First-principles data

When β-P4S5 (gap: HSE06, wavelength: 589, thickness: 500) is calculated with DFT (r2SCAN), the calculated Kane parameter Ep for the transition across the lowest direct bandgap is 0.17 eV.
When ZnGaBS4 (#82) (temperature: 300, doping: 19) is calculated with a constant relaxation time in r²SCAN, the Seebeck coefficient at room temperature and an electron concentration of 10¹⁹ cm⁻³ in the constant relaxation time approximation is -186 uV/K and the Seebeck coefficient at room temperature and a hole concentration of 10¹⁹ cm⁻³ in the constant relaxation time approximation is 479 uV/K.
We ran DFT (r2SCAN) on KBaSb2O6 (Fm-3m) and found that its imaginary part of the interband dielectric function averaged over 800–2500 nm is 0.0, its volume-normalized absorption cross-section of a small spherical particle in water, averaged over λ = 700–1350 nm is 52.2 μm² per μm³ and its volume-normalized absorption cross-section of a small spherical particle in water, averaged over λ = 400–700 nm is 2.3 μm² per μm³.
When Ba2H3Cl (#164) is calculated with r²SCAN+rVV10, the ρ_calc is 4.30 g/cm3, the E_compound − E_competing phases is 2 meV/atom and the cohesion energy is 3.42 eV atom⁻¹.
We ran hybrid DFT (HSE06) on Na2S2O5 (#11) and found that its calculated band-gap energy is 4.68 eV.
When FeO2 (#46) is calculated with DFT (r2SCAN), the net magnetization is 0.00 μB/atom.
When ThMg2 (#194) is calculated with r²SCAN, from the optical spectrum, the plasma frequency ωp of the free electrons is 3.10 eV.
We ran DFT (r2SCAN) on LuBe5 (#191) and found that its phonon-limited resistivity at room temperature along the most conductive direction (r2SCAN) is 9.06 micro-ohm cm, its maximum-to-minimum directional resistivity ratio from the r²SCAN functional is 1.34, its phonon contribution to the electrical resistivity at 77 K (Ziman formula) is 1.00 micro-ohm cm, its r2SCAN phonon-limited TCR at room temperature is 0.48 % per K, its r2SCAN Drude scattering time τ at room temperature is 14.6 fs and its intraband plasma energy at the r2SCAN level is 5.53 eV.
When MgAl2Ge2O8 (#64) is calculated with DFT (r2SCAN), the mean atomic volume is 9.9 Å³ per atom.
We ran r²SCAN+rVV10 on CsTaN2 (#122) and found that its mean atomic volume is 20.9 Å³ per atom.
When YSi2 (#191) is calculated with r²SCAN+rVV10, the net magnetization is 0.00 μB/atom.
We ran Boltzmann equation in PET-MAD, on a structure that the potential relaxed and DFT didn't on KCuTe (#194) (temperature: 300) and found that its fractional contribution of the wave-like channel to κph at room temperature from the BTE using a machine-learning potential (MLP) is 3 %, its MLIP-BTE ratio of four-phonon to total scattering for heat-conducting modes at room temperature is 14 % and its thermal-conductivity-weighted median phonon mean free path at room temperature from the BTE with a machine-learning interatomic potential is 21.7 nm.
We ran r²SCAN+D4 on LiI3 (R32) and found that its CBM effective mass is 0.22 m0.
We ran r²SCAN+rVV10 on HfTaPb5Te (#59) and found that its mean atomic volume is 28.4 Å³ per atom.
When Na5SbF4 (#164) is calculated with r²SCAN+rVV10, the net magnetization is 0.00 μB/atom.
We ran DFT (r2SCAN) on PtAsS (P213) and found that its ρ_calc is 9.35 g/cm3, its E_compound − E_competing phases is 72 meV/atom, its cohesion energy is 4.28 eV atom⁻¹ and its density of states at the Fermi energy is 0.54 per eV per atom.
We ran r²SCAN+rVV10 on ScRu3Si2 (P6/mmm) and found that its calculated band-gap energy is 0.00 eV.
When HfFeSi (Pnma) is calculated with r²SCAN+rVV10, the maximum magnetic moment on an individual atom is 2.23 μ_B, the saturation magnetisation μ_0M_s is 0.53 T, the Fermi-level spin polarization magnitude is 71 % and the energy gain of the FM state over the most stable alternative spin configuration is 30 meV per magnetic atom.
When Sb2BrClF4 (#6) is calculated with HSE06 with spin-orbit coupling, the Eg^dir − Eg (HSE06+SOC) is 0.22 eV and the valley splitting at the valence band maximum (HSE06) is 79 meV.
When Be2BC (P-3m1) is calculated with DFT (r2SCAN), the mean atomic volume is 6.6 Å³ per atom.
We ran hybrid DFT (HSE06) on La2GeBr2 (#164) and found that its calculated minimum direct band gap is 0.81 eV.
We ran DFT (PBE) on TiTcP (Pnma) and found that its formation energy is -0.92 eV atom⁻¹.
We ran DFT (r2SCAN) on Ti2CuAl5 (P4/mmm) and found that its r2SCAN square-wire resistivity ρ (w = 8 nm, T = 300 K) is 20.5 micro-ohm cm and its κe at room temperature is 87 W/mK.
We ran r²SCAN+rVV10 on BiOAt (#129) and found that its ρ_calc is 9.36 g/cm3 and its E_compound − E_competing phases is -25 meV/atom.